Simulation summary

compound, symmetry, system, method, remark, result
β-Si₃N₄(0001) slab terminated by 6.0 NH₂ and 6.0 NH per square nanometer of surface, -, "N atom (in C12H29N3Ta; bonded to 2 C and Ta; one of 2 alike) of the adsorbed product of the step N-H* + Ta(NtBu)(NEt2)3 → N-Ta(NtBu)(NEt2)2* + HNEt2, adsorbed at an areal density of 0.67/nm²", HSE06 ΔSCF on r2SCAN+rVV10 geometries, not checked against measurements; the product may have lower forms, N 1s core-electron binding-energy shift compared with N bonded to 2 C and Ta in isolated gas-phase Ta(NtBu)(NEt2)3 -0.78 eV
bare Cu(100), -, "surface Cu atom (bonded to 8 Cu, and to Br of the adsorbate; level with the adsorbate-free surface's top heavy atom; one of 4 alike) beside reacted HBr (split into Br (on Cu) and H (on Cu)), coverage 0.99 per nm²", PBEsol ΔSCF on r2SCAN+rVV10 geometries, other products may be lower, "binding energy of the Cu 2p3/2 photoemission line (zero at the Fermi level, calibrated using one measured line) 932.54 eV; copper 2p3/2 core-electron binding energy shift (ΔCEBE) from the same level in the substrate -0.27 eV"
single In adatom on clean GaN(101̄0), -, -, PBEsol, the same calculation in r2SCAN+rVV10 missed its lab check on metal adatoms, Eb of the adatom relative to the free atom (negative = bound) -2.144 eV
amorphous In-Ga-Zn oxide (In:Ga:Zn = 2:1:1), -, "O atom (neighbours In at 2.08 Å (which has 4 O), In at 2.20 Å (5 O), In at 2.22 Å (5 O), In at 2.23 Å (5 O); 2.3 Å from the defect) at an O vacancy (charge 0; the missing O was bonded to 3 In; nearest metals In at 1.7 Å, In at 1.9 Å, In at 2.3 Å, In at 3.1 Å and Ga at 3.3 Å)", r2SCAN with half a core hole, such values missed their lab check; a learned potential made the glass, shift in the O K-edge absorption threshold with respect to the same atom without the defect -0.36 eV; O K-edge XAS centroid shift vs. the same atom in the defect-free structure -0.22 eV
a-InZnO (In:Zn = 1:5), -, "O atom (bonded to 1 In and 3 Zn at 2.01 to 2.13 Å), quenched structure 4, no defects", r2SCAN with semicore states, such values missed their lab check; a learned potential made the glass, ¹⁷O NMR quadrupolar coupling parameter C_Q -3.50 MHz
3C-SiC, F-43m, "interstitial Mn, charge +2, 5 unpaired electrons, no free-carrier scattering, 1e20 defects/cm³", HSE06 (partly with r2SCAN force constants) + T-matrix and Boltzmann transport, the same calculation in r2SCAN missed its lab check on dopants that give free carriers; the defect's scattering is probably a little low; leaves out scattering by the defect's spin or reorientation, ⟨τph-def⁻¹⟩ at 2 THz (IFC perturbation only) 0.077 ns⁻¹; ⟨τph-def⁻¹⟩ at 3 THz (IFC perturbation only) 0.46 ns⁻¹; ⟨τph-def⁻¹⟩ at 4 THz (IFC perturbation only) 1.7 ns⁻¹; ⟨τph-def⁻¹⟩ at 6 THz (IFC perturbation only) 12 ns⁻¹; ⟨τph-def⁻¹⟩ at 8 THz (IFC perturbation only) 72 ns⁻¹; ⟨τph-def⁻¹⟩ at 12 THz (IFC perturbation only) 170 ns⁻¹
monoclinic hafnium(IV) oxide, "P2₁/c, no. 14", "Sc–Nb complex (Sc_Hf–Nb_Hf), charge -1, spin 1/2, about C1 symmetry, nucleus: O with 1 Nb at 1.96 Å, 1 Hf at 2.10 Å and 1 Sc at 2.10 Å, 1.96 Å from the atom with the most spin", DD-PBE0 on HSE06 geometries, -, ¹⁷O Fermi contact term 3.96 MHz; anisotropic part b of the ¹⁷O hyperfine interaction (A∥ = a_iso + 2b) -4.65 MHz; ¹⁷O quadrupolar coupling constant CQ 1.68 MHz; N↑ − N↓ in the atom's Voronoi cell 0.028 electrons
reaction Ru(PhEt)(chd)* → Ru(chd)* + PhEt* on Ru(0001) precovered with 7.5 O per nm², -, "1.59 nm² cell, PhEt: ethylbenzene, chd: 1,3-cyclohexadiene", harmonic transition-state theory on rev-vdW-DF2, "this method missed its lab check on clean surfaces' barriers; may be too fast, as any rise to the separated fragments isn't counted", decadic logarithm of the forward rate coefficient in s⁻¹ at 200 °C -3.8; decadic logarithm of the forward rate coefficient in s⁻¹ at 300 °C -0.6; decadic logarithm of the forward rate coefficient in s⁻¹ at 400 °C 1.6
a-InGaO (In:Ga = 1:1), -, hydroxyl's H at an O vacancy holding two H (charge +2), HSE06 on r2SCAN geometries, "such values missed their lab check, which had only other elements; a learned potential made the glass; some sites aren't minima in HSE06", "mean magnitude of the ²H quadrupolar coupling constant C_Q over 8 sites 0.242 MHz; min abs(C_Q) for ²H over 8 sites 0.191 MHz; max. absolute ²H QCC (C_Q, 8 sites) 0.284 MHz; spread (1 s.d.) in the absolute value of the nuclear quadrupole coupling constant C_Q of ²H among 8 sites 0.034 MHz"
the reaction HCl* → Cl* + H* on Si-terminated NbSi2(10-12) precovered with 13.7 F per nm², -, 1.53 nm² cell, harmonic transition-state theory on RPBE//rev-vdW-DF2, "the surface itself rearranges; the layer rearranges into a higher form than its reference, and a lower one may exist; may include a further rebuilding of the surface", "decadic logarithm of the forward rate coefficient in s⁻¹ at 200 °C 4.6; decadic logarithm of the forward rate coefficient in s⁻¹ at 300 °C 5.7; decadic logarithm of the forward rate coefficient in s⁻¹ at 400 °C 6.4; lg(k_rev/s⁻¹) at 300 °C, site-normalised, unit coverages 5.3"
*CH₂N → *CH₂ + *N on the Si/Ti-terminated Ti₅Si₃(0001) facet, -, -, harmonic transition-state theory on rev-vdW-DF2, this method missed its lab check on barriers; the program warned about an electronic state, decadic logarithm of the forward rate coefficient in s⁻¹ at 200 °C 3.5; decadic logarithm of the forward rate coefficient in s⁻¹ at 300 °C 5.2; decadic logarithm of the forward rate coefficient in s⁻¹ at 400 °C 6.4
vapor-phase conversion of W(CH₃)₆ and Zn(C₂H₅)₂ into W(C₂H₅)(CH₃)₅ and Zn(C₂H₅)(CH₃) by exchange of ligands, -, -, r2SCAN-D4//ωB97X-D3(BJ), not checked against measurements, singlet TS enthalpy at 298 K with respect to the isolated reactants (step 2 of 2) 8.7 kJ/mol
polar orthorhombic ZrO₂ (space group 29) with a cation-site Ce fraction of 12.5%, -, "-2% biaxially strained (111) film, disorder represented by a single Zr₂₈Ce₄O₆₄ SQS, concerted polarization flip via Pbcm as the oxygens pass between cations from one side of their plane to the other", HSE06 on r2SCAN+rVV10 geometries, -, calculated bandgap (at the transition state) 3.96 eV
Pd at the coincidence-site interface formed by Cu(111) and wurtzite-type AlN(0001̄) with N termination, -, "site of lowest segregation energy, one solute atom per 0.72 nm², near-coincidence match of 13:9 surface cells, in-plane rotation 13.9°, misfit accommodated by straining AlN -2.2% and -2.2%", r2SCAN, "an idealized interface, with no sites tried inside the AlN", minimum Pd-Cu distance from the solute 2.54 Å; q_Bader of the Pd solute -0.46 e; local magnetic moment of the Pd solute from Hirshfeld analysis 0.00 μB; Voronoi cell volume of the Pd solute 11.9 Å3
low quartz (silicon(IV) oxide), -, "Na–Ga complex (Naᵢ–Ga_Si), charge +1, spin 1/2, about C1 symmetry, nucleus: Si with 4 O at 1.59 to 1.70 Å, 1.7 Å from the atom with the most spin", HSE06, "HSE06, which gave the structure, may spread the hole too far; the isotropic part lacks core polarization", isotropic HFCC of ²⁹Si 29.5 MHz; A_dip(²⁹Si) (A∥ = A_iso + 2A_dip) -0.66 MHz
amorphous HfO2 on amorphous InGaZnO4, -, O atom (bonded to 2 Zn at 1.90 Å and 1 In at 2.01 Å; 2.5 Å from the defect's centre; 0.3 Å into the amorphous InGaZnO4 from the interface) at an O vacancy (charge 0; 2.4 Å into the amorphous InGaZnO4 from the interface) in a stack, HSE06 ΔSCF, atoms' shifts narrowly missed their lab check; one small model of the interface; includes a wider rearrangement of the stack; atoms move off their sites, "O 1s BE shift (reference: mean peak position inside the amorphous InGaZnO₄, defect absent) -0.72 eV"
an extra Ta atom in amorphous Si3N4, -, "charge +3, mean over cells' lowest sites", r2SCAN, a learned potential made the glass; the guest binds to a flaw of the glass in some cells, net Bader charge of Ta 2.37 e; total magnetisation 0.0 μB
clean Si(100) surface with the p(2×2) buckled-dimer reconstruction, -, "one impact of a neutral 25 eV Cl atom, perpendicular impact, aimed 1.79 Å laterally from a surface Si at the very top and 0.84 Å from a deeper Si 1.4 Å beneath the top, 0 K slab, at the instant of greatest force on the projectile", r2SCAN molecular dynamics, "one trajectory, not a mean", "force experienced by the projectile 27.6 eV/Å; instantaneous distance of the projectile from the nearest silicon atom 1.60 Å; depth of the projectile relative to the highest host atom (positive below, negative above) 0.35 Å; kinetic energy carried by the projectile 14.66 eV"
amorphous In-Ga-Zn oxide (In:Ga:Zn = 10:1:1), -, "Zn atom (bonded to 5 O; 3.71 Å from the defect) at an O vacancy (charge +2; the missing O was bonded to 3 In and 1 Ga; nearest metals Ga at 2.0 Å, In at 2.3 Å, In at 2.4 Å, In at 2.9 Å and In at 3.5 Å)", HSE06 on r2SCAN geometries, such values missed their lab check; a learned potential made the glass; includes a lasting rearrangement of the glass, ⁶⁷Zn quadrupolar coupling constant C_Q 14.0 MHz
bare hexagonal La₂O₃(0001), -, "etch step CH3F(g) → CH3 (on 1 O) + F (on 3 La), with the surface's La-O formed (CH3F breaking its C-F bond), 1.20 nm² surface cell", transition-state theory on HSE06-D3(BJ)//r2SCAN+rVV10, not checked against measurements, "log10 of the rate of passage through the TS in s⁻¹ per free site from the gas-phase reactant at 1 Torr and 25 °C -29.4; log10 of the rate of passage through the TS in s⁻¹ per free site from the gas-phase reactant at 1 Torr and 250 °C -15.8; log10 of the rate of passage through the TS in s⁻¹ per free site from the gas-phase reactant at 1 Torr and 600 °C -8.3; log10 of the forward rate constant (s⁻¹) at 25 °C, starting from the adsorbed reactant -25.8; log10 of the forward rate constant (s⁻¹) at 250 °C, starting from the adsorbed reactant -9.7; log10 of the forward rate constant (s⁻¹) at 600 °C, starting from the adsorbed reactant -1.1"
reaction 3 Cu(P(CH3)3)Cp(g) + 4 Al(CH3)3(g) → Cu3Al(s) + 3 AlCp(g) + 3 P(CH3)3(g) + 12 CH3(g), -, -, ωB97M-V with measured sublimation enthalpies and rev-vdW-DF2's formation energy of the solid, this method missed its lab check, reaction enthalpy at 298 K 21.42 eV
"dissociative (e,2e) ionization of gas-phase Mn(CF₃)(CO)₄ to CO⁺ and neutral Mn(CF₃)(CO)₃", -, -, PBE0-D3(BJ)//ωB97X-D3(BJ), not checked against measurements, 0 K thermochemical limit for the reaction 15.51 eV
reaction 2 MoOCl4(g) + Si2H6(g) → MoSi2(s) + MoO2Cl2(g) + 3 Cl2(g) + 3 H2(g), -, -, optB88-vdW//rev-vdW-DF2, "this method missed its lab check, putting depositions too far uphill", "E_elec(products) − E_elec(reactants) 4.98 eV; thermodynamic driving force as ΔG of reaction at 200 °C, each gas at 1 bar 2.67 eV; thermodynamic driving force as ΔG of reaction at 300 °C, each gas at 1 bar 2.23 eV; thermodynamic driving force as ΔG of reaction at 400 °C, each gas at 1 bar 1.79 eV"
"cubic rocksalt (B1) AlN with lithium and phosphorus substituting 12.5% and 12.5% of the cations, respectively", -, "relaxed lattice parameters and positions (zero stress), one Al₃₆Li₆P₆N₄₈ SQS, no configurational averaging", HSE06 on r2SCAN+rVV10 geometries, this method missed its lab check, calculated bandgap (counting any defect levels) 3.13 eV
amorphous In-Ga oxide (In:Ga = 2:1), -, "Ga atom (with a share of the trapped electrons; neighbours O at 1.91, 1.94 and 1.95 Å; nearest metal In at 2.72 Å; 3.99 Å from the defect) at an O vacancy holding one H (charge -1; as H on metal; the missing O was bonded to 2 In and 1 Ga; nearest metals Ga at 1.9 Å, In at 2.1 Å, In at 2.3 Å, In at 3.2 Å and Ga at 3.3 Å)", HSE06 ΔSCF on r2SCAN geometries, "not checked against measurements; a learned potential made the glass; metals trap two of the electrons, and in HSE06 such forms are almost never as stable as charge +1; without the cell's charged background, about 0.2 eV higher per unit of positive charge", Ga 2p core-level binding energy shift relative to the Ga average in the defect-free film -0.38 eV
the reaction HCOOH* → HCO* + OH* on Mo(110) precovered with 2.3 (Cp) per nm², -, 1.75 nm² cell, r2SCAN+rVV10//rev-vdW-DF2, the same calculation in rev-vdW-DF2 missed its lab check on clean surfaces' barriers, "ETS − EIS, with the adsorbed reactant as initial state 0.21 eV; reverse Ea relative to isolated adsorbed products 1.64 eV"
titanium disilicide (TiSi₂), "Fddd, no. 70", "Cd diffusion via vacancies, substitutional on the Si site, paired with a Si vacancy, a < b < c setting, chemical potentials limited by the elemental phases or spontaneous vacancy formation, competing compounds neglected", optB86b-vdW on r2SCAN geometries, the same calculation in r2SCAN missed its lab check; diffusion in real samples may be far faster, Q with thermal equilibrium vacancies (Ti-rich limit) 2.11 eV; Q with thermal equilibrium vacancies (Si-rich limit) 2.94 eV
the reaction Ni(CH2CHCH2)(Cp)* → Ni(CH2CCH2)(Cp)* + H* on Ni-terminated δ-Ni2Si(100) (axes b < a < c) precovered with 22.9 Ni per nm², -, 1.05 nm² cell, harmonic transition-state theory on rev-vdW-DF2, "this method missed its lab check on clean surfaces' barriers; the program warned about an electronic state; may be too fast, as any rise to the separated fragments isn't counted", log10 of the reactive sticking coefficient at 300 °C 0.0
zircon (ZrSiO₄), -, "N–N complex (N_O–N_O), charge +1, spin 1/2, about C1 symmetry, nucleus: Zr with 6 O at 2.06 to 2.42 Å and 2 N at 2.16 to 2.25 Å, 2.16 Å from the atom with the most spin", PBEsol on HSE06 geometries, "a lower, rearranged state exists; the isotropic part is numerically unsure by about 3 MHz; the isotropic part lacks core polarization", isotropic hyperfine parameter a for zirconium-91 7.37 MHz
"C-doped InAlP₂ (P4̅m2), 3.12% C_P, 6.8×10²⁰ cm⁻³", -, "ordered alloy, periodically repeated neutral dopants, lattice constants fixed at the undoped r2SCAN values, no SOC", r2SCAN, not checked against measurements, valence band maximum relative to the Fermi level in the undoped crystal with the same hole density and a uniform neutralising background 0.211 eV
AlMo₃, "Pm3̄n, no. 223", "Re dopant on a Mo site, chemical-potential range limited by precipitation of the pure elements or by vacancies forming spontaneously, without other compounds as competing phases", r2SCAN, not checked against measurements, heat of solution of bulk rhenium at the Mo-rich limit 0.03 eV; heat of solution of bulk rhenium at the Al-rich limit -0.31 eV
a-InZnO (In:Zn = 1:2), -, "O atom (neighbours Zn at 1.96 Å (which has 4 O), Zn at 2.09 Å (4 O), Zn at 2.10 Å (4 O), In at 2.21 Å (5 O); 3.03 Å from the defect) at an O vacancy (charge +2; the missing O was bonded to 4 Zn; nearest metals Zn at 2.0 Å, Zn at 2.4 Å, Zn at 2.8 Å, Zn at 2.8 Å and Zn at 3.1 Å), spectral broadening 1 eV, measured ZnO peak used as the energy calibration standard", LAK with a full core hole on r2SCAN geometries, such values missed their lab check; a learned potential made the glass; includes a lasting rearrangement of the glass, O K-edge absorption onset at a cross section of 0.25 Mb 531.50 eV; centroid energy of the O K-edge absorption spectrum between 528 and 548 eV 538.22 eV; 1st peak energy in O K-XANES (of 4 peaks) 533.6 eV; O K-edge absorption peak energy (2nd of 4 peaks) 537.1 eV; O K-edge absorption peak energy (3rd of 4 peaks) 542.8 eV; energy of the 4th of 4 peaks in the oxygen K-edge X-ray absorption spectrum 545.2 eV